DFT results

With PET-OMat-S+D3(BJ) (machine-learned potential), we obtain for Th3P4-type U3Sb4 (+0.8% (111) biaxial strain) a strain energy per atom of 1.223 meV/atom and an average in-plane normal stress (+ tensile, − compressive) of 0.942 GPa.
Calculations on nevskite (BiSe) (P-3m1) (+4.5% shear strain between [11-20] and [0001]) with vdW-DF3-opt2 yield a strain energy per atom of 5.088 meV/atom and a shear stress component of 1.190 GPa.
Calculations on ordered In0.5Ga0.25Al0.25N (Amm2) (+1% axial strain along [100] at fixed cross-section) with GFN1-xTB (tight binding) yield a strain energy per atom of 0.688 meV/atom and a uniaxial tensile stress (negative in compression) of 1.486 GPa.
With PET-OMAD-S (machine-learned potential), we obtain for Ru2PtPdNi4 (Pmm2) (-2% (010) biaxial strain) a strain energy per atom of 10.50 meV/atom and an average in-plane normal stress (+ tensile, − compressive) of -6.920 GPa.
Calculations on Fe7Pt (Cmmm) (-1% (010) biaxial strain) with MEAM (force field) (remark: doubtful: it relaxed to a cell whose proportions differ from the given one's by over 8%) yield a strain energy per atom of 2.433 meV/atom and an average in-plane normal stress (+ tensile, − compressive) of -3.251 GPa.
Calculations on L12 PdCu3 (+0.75% strain applied along the [110] axis) with PBEsol yield a strain energy per atom of 0.316 meV/atom and a uniaxial tensile stress (negative in compression) of 1.224 GPa.
With PET-OMat-S (machine-learned potential), we obtain for URuGa5 (P4/mmm) (+2.4% uniaxial strain along [001]) a strain energy per atom of 3.035 meV/atom and a uniaxial tensile stress (negative in compression) of 2.214 GPa.
Calculations on B20 MnGe (+1.5% strain applied along the [001] axis) with MACE-MPA-0 (machine-learned potential) yield a strain energy per atom of 1.833 meV/atom and a uniaxial tensile stress (negative in compression) of 2.882 GPa.
Calculations on Ba3Ge2Si2 (Immm) (+0.75% biaxial strain in the (001) plane) with PET-OMAD-S (machine-learned potential) yield a strain energy per atom of 0.700 meV/atom and an average in-plane normal stress (+ tensile, − compressive) of 0.521 GPa.
With PET-OMAD-S (machine-learned potential), we obtain for Mg2Cd5STe6 (Cm) (-2% uniaxial strain along [010]) a strain energy per atom of 1.605 meV/atom and a uniaxial tensile stress (negative in compression) of -0.790 GPa.
Calculations on LaBiS (P4/nmm) (-1.6% (001) biaxial strain) with PBEsol yield a strain energy per atom of 9.173 meV/atom and an average in-plane normal stress (+ tensile, − compressive) of -3.377 GPa.
Calculations on D022 VPt3 (I4/mmm) (+2.4% (001) biaxial strain) with MEAM (force field) yield a strain energy per atom of 27.03 meV/atom and an average in-plane normal stress (+ tensile, − compressive) of 13.48 GPa.
With r²SCAN, we obtain for Ba4Zn2PNAs2 (Pm) (-0.5% (001) biaxial strain) a strain energy per atom of 0.356 meV/atom and an average in-plane normal stress (+ tensile, − compressive) of -0.348 GPa.
With MS0, we obtain for Ca2AuO2Cl (R-3m) (+2% biaxial strain in (0001), no Poisson relaxation) a strain energy per atom of 6.348 meV/atom and an average in-plane normal stress (+ tensile, − compressive) of 2.776 GPa.
Calculations on PbSnO3 (I4/mcm) (-1.5% (001) biaxial strain) with r²SCAN yield a strain energy per atom of 5.639 meV/atom and an average in-plane normal stress (+ tensile, − compressive) of -4.216 GPa.
With PBEsol, we obtain for Ag12CuIn3 (P4/mmm) (+2.4% strain applied along the [110] axis) (remark: doubtful) a strain energy per atom of 2.858 meV/atom.
Calculations on CSi5 (R32) (+1% (0001) biaxial strain) with N12 yield a strain energy per atom of 2.571 meV/atom and an average in-plane normal stress (+ tensile, − compressive) of 2.798 GPa.
With vdW-DF-C09, we obtain for tetragonal BaTiO3 (P4mm) (+2.4% uniaxial strain along [110], other dimensions held) a strain energy per atom of 7.254 meV/atom and a uniaxial tensile stress (negative in compression) of 7.541 GPa.
Calculations on LaPtPdIn2 (P4/nmm) (+2.25% shear strain between [110] and [001]) with PBEsol yield a strain energy per atom of 1.042 meV/atom.
With MACE-MPA-0 (machine-learned potential), we obtain for Zr5CdPb3 (P63/mcm) (+0.5% biaxial strain in the (0001) plane) a strain energy per atom of 0.859 meV/atom and an average in-plane normal stress (+ tensile, − compressive) of 1.173 GPa.
Calculations on ordered RbTa0.5Nb0.5O3 (Imm2) (shear strain of +1.12% between the [010] and [100] directions) with PBEsol yield a strain energy per atom of 0.535 meV/atom and a shear stress component of 1.154 GPa.
Calculations on B3N2As (R32) (-1.5% (0001) biaxial strain) with r2SCAN+rVV10 yield a strain energy per atom of 7.380 meV/atom and an average in-plane normal stress (+ tensile, − compressive) of -6.119 GPa.
Calculations on ordered Y3Ag2Al0.5Ga0.5 (C2/m) (+2.4% biaxial strain in (010), no Poisson relaxation) with PET-MAD-S 1.6 (machine-learned potential) yield a strain energy per atom of 12.31 meV/atom and an average in-plane normal stress (+ tensile, − compressive) of 3.315 GPa.
With PET-OMat-S (machine-learned potential), we obtain for MoRh (P4/mmm) (-0.8% (001) biaxial strain) a strain energy per atom of 2.750 meV/atom and an average in-plane normal stress (+ tensile, − compressive) of -3.777 GPa.